According to HSE06, monoclinic Th$_2$Se$_3$S in P2$_1$/m has a calculated E$_{gap}$ of 1.16 eV. According to PBE, rhombohedral Rb$_4$Au$_3$I$_7$ in R3m has an E$_{form}$ of -0.86 eV per atom.